Computed values

At the optB88-vdW//rev-vdW-DF2 level, the reaction Ni(CH3CH(CH2)CH3)(tmeda)Cl* → Ni(CH3C(CH2)CH3)(tmeda)Cl* + H* on Al-terminated Ni2Al3(10-11) (tmeda: tetramethylethylenediamine) (remark: this method puts whole depositions too far uphill; a pose with a barely broken bond is lower) shows a reaction energy (each species adsorbed separately) of -0.16 eV.
According to optB88-vdW//rev-vdW-DF2, the reaction SiF3N(CH3)2* → N(CH3)2* + SiF3* on Si/Ti-terminated Ti5Si3(0001) (remark: not checked against measurements; the program warned about an electronic state) has a reaction energy (each species adsorbed separately) of -0.54 eV.
According to r2SCAN+rVV10//rev-vdW-DF2, the reaction Rh(cyclo[CCH2CH2CHCHCH2CH2CH])(acac)* → Rh(acac)* + cyclo[CCH2CH2CHCHCH2CH2CH]* on Rh(100) (acac: acetylacetonate) (remark: this method puts whole depositions too far uphill) has a reaction energy (each species adsorbed separately) of 0.21 eV.
At the rev-vdW-DF2//r2SCAN+rVV10 level, the reaction ZnEt2 → ZnEt* + Et* (dissociative adsorption) on clean (100) surface of Cu (1.01 nm² supercell) (remark: not checked against measurements) shows a reaction energy (from the separated reactants to the product) of -1.15 eV and a reaction energy (from the separated reactants to the product, at the best site found) of -1.29 eV.
According to r2SCAN+rVV10//rev-vdW-DF2, the reaction CCH2CHCCCHCHC* → CCHCHCCCHCHC* + H* on Ir(100) (remark: not checked against measurements) has a reaction energy (each species adsorbed separately) of -0.28 eV.
At the optB88-vdW//rev-vdW-DF2 level, the CH₂OH* → CHOH* + H* step on a θ-CuAl₂(101) slab with mixed Al/Cu termination (remark: not checked against measurements) shows a reaction energy (each species adsorbed separately) of 0.58 eV.
According to optB88-vdW//rev-vdW-DF2, Al(C₂H₅)F₂(ads) → AlF₂(ads) + C₂H₅(ads) on mixed-terminated (Al/Ru) RuAl(110) (remark: this method puts whole depositions too far uphill) has a reaction energy (each species adsorbed separately) of -0.10 eV.
At the r2SCAN+rVV10//rev-vdW-DF2 level, the dissociation of adsorbed SiBr₃I into adsorbed SiBr₂I and Br on Mo/Si-terminated tetragonal MoSi₂(110) (remark: not checked against measurements) shows a reaction energy (each species adsorbed separately) of -0.72 eV.
According to HSE06-D3(BJ)//r2SCAN+rVV10, the etch step (*Ge)SiF3 + HF(g) + H2O(g) → *GeH + H2O(g) + SiF4(g) (HF breaking the last Si-Ge back bond, with H2O as the proton's relay) on Ge(111):H (1 H per top Ge) (cell area 1.25 nm²) (remark: not checked against measurements; other bonds change too) has a reaction energy (from the separated reactants to the separated products) of -0.87 eV, a reaction energy (from the separated reactants to the adsorbed products, before desorption) of -1.31 eV and a desorption energy of both gaseous products of 0.44 eV.
According to HSE06-D3(BJ)//r2SCAN+rVV10, the etch step (*N)SiF3 + HF(g) + HF(g) → *NH + HF(g) + SiF4(g) (HF breaking the last Si-N back bond, with a second HF as the proton's relay; once the site has reacted with 2 HF) on NH₂/NH-terminated a-Si₃N₄ (4.3 NH₂ nm⁻², 4.3 NH nm⁻²) (initial coordination shell of the reacting Si: 3 F at 1.57, 1.58 and 1.59 Å plus 1 N at 1.68 Å, scissile bond 1.68 Å, supercell area 1.16 nm²) (remark: not checked against measurements; its edge-sharing tetrahedra may be unusually reactive; one patch of a glass that a learned potential made; one site of one small amorphous model; the reference surface relaxed to a lower form; the surface is metastable, as it has a lower form) has a reaction energy (from the separated reactants to the separated products) of -0.37 eV.
According to r2SCAN+rVV10//rev-vdW-DF2, CH₃N(CH₃)CH₂CHNCH* dissociation to N(CH₃)₂* + CH₂CHNCH* on NiAl(100)-Al (remark: not checked against measurements) has a reaction energy (each species adsorbed separately) of -0.69 eV.
According to rev-vdW-DF2 on r2SCAN+rVV10 geometries, the reaction Si-Si + H2S → Si-SH + H-Si of one molecule with one Si-Si bond in hydrogenated amorphous silicon (a-Si:H) containing 10% hydrogen (H₁₂Si₁₀₈ supercell) (lowest located in a site search for this bond type) (remark: the same calculation in r2SCAN+rVV10 missed its lab check on reaction energies; a learned potential made the glass; some cells of the glass have a lower form; includes a settling of the glass itself) has a reaction energy (from the free gas and the empty glass, negative if favourable) of -1.75 eV.
At the optB88-vdW//rev-vdW-DF2 level, SiH₂Br₂* dissociation to SiH₂Br* + Br* at the (111) surface of molybdenum (remark: not checked against measurements) shows a reaction energy (each species adsorbed separately) of -2.85 eV.
According to ωB97M-V//r2SCAN+rVV10, the reaction OH* + HCOOH → O2CH* + H2O (surface group's replacement) on hydroxylated hexagonal-phase La₂O₃ (0001) (OH coverage = 10.0 nm⁻²) (1.20 nm² supercell) (remark: not checked against measurements) has a reaction energy (from the separated reactants to the separated products, at the best site found) of -1.00 eV.
According to RPBE//rev-vdW-DF2, the reaction TiCpCl3* + SiH3* → TiCpCl2* + SiH3Cl* on Si-terminated C49-TiSi2(021) (axes a < c < b) (remark: this method puts whole depositions too far uphill; an adsorbed state has a lower form, perhaps behind a barrier; the surface itself rearranges) has a reaction energy (each species adsorbed separately) of -0.32 eV.
At the rev-vdW-DF2 level, the reaction Hf(CH3)(NH2)Cp2* → Hf(CH3)Cp2* + NH2* on Hf/N-terminated HfN(100) (remark: this method puts whole depositions too far uphill) shows a reaction energy (each species adsorbed separately) of 0.39 eV.
At the r2SCAN+rVV10 level, the etch step (*Si)3CH + NF2(g) → (*Si)3C• + NHF2(g) (NF2• taking H) on hydrogen-terminated 4H-SiC(000-1) with one C-H bond per top-layer C atom (cell area 0.98 nm²) (remark: not checked against measurements; on the hexagonally stacked one of this polytype's two terraces; the product is barely a minimum) shows a reaction energy (from the separated reactants to the adsorbed products, before desorption) of 0.63 eV and a desorption energy of the gaseous product of 0.51 eV.
According to optB88-vdW//rev-vdW-DF2, the surface reaction CH₃C(C)NCCH₂* → CH₃CC* + CH₂CN* on η2 CuAl(001) (Al/Cu termination, b < c < a setting) (remark: not checked against measurements) has a reaction energy (each species adsorbed separately) of -0.02 eV.
According to r2SCAN+rVV10//rev-vdW-DF2, the elementary step Si₃H₈* → SiH₃SiHSiH₃* + H* on the Si termination of NbSi₂(10-12) at 6.5 nm⁻² Br precoverage (supercell area of 1.53 nm²) (remark: not checked against measurements; the surface itself rearranges; an adsorbed state may be short-lived; the layer rearranges into a higher form than its reference, and a lower one may exist) has a reaction energy (each species adsorbed separately) of 0.09 eV.
According to optB88-vdW//rev-vdW-DF2, the reaction Al(CH3)2Cl* + Ti(CH3)Cl3* → Al(CH3)2Cl2* + Ti(CH3)Cl2* on Al-terminated Al3Ti(110) (remark: this method puts whole depositions too far uphill; an adsorbate has partly split) has a reaction energy (each species adsorbed separately) of 0.14 eV.
According to rev-vdW-DF2//r2SCAN+rVV10, the etch step *PH + HBr(g) → Br (on 1 Ga) + *PH-H (HBr splitting its H-Br bond; once the site has reacted with 1 HBr) on GaP (110) surface, no adsorbates (1.25 nm² supercell) (remark: not checked against measurements) has a reaction energy (from the separated reactants to the product) of -0.59 eV.
At the RPBE//rev-vdW-DF2 level, the reaction SiH4* + Cl* → SiH3* + HCl* on Si-terminated PtSi(011) (axes b < a < c) precovered with 6.3 Cl per nm² (supercell area of 1.58 nm²) (remark: not checked against measurements; the layer rearranges into a higher form than its reference, and a lower one may exist; the surface itself rearranges) shows a reaction energy (each species adsorbed separately) of -0.17 eV.
According to r2SCAN+rVV10//rev-vdW-DF2, the reaction CH3OH* → CH3O* + H* on Ru(0001) precovered with 0.6 cymene per nm² (1.59 nm² cell, cymene: p-cymene) (remark: not checked against measurements) has a reaction energy (each species adsorbed separately) of -0.70 eV.
At the PBE0-D3(BJ) on r2SCAN+rVV10 geometries level, the reaction Si-O + HCl → Si-Cl + H-O of one molecule with one Si-O bond in amorphous SiO_x network with stoichiometry x = 1.5 (represented by Si₄₄O₆₆) (for one representative 1.63 Å Si–O bond, attacked Si coordinated by 4 O, leaving O by 2 Si, Si–O–Si angle 156°) (remark: the same calculation in r2SCAN+rVV10 missed its lab check on reaction energies; the glass is a bond-switching model) shows a reaction energy (from the free gas and the empty glass, negative if favourable) of 0.86 eV.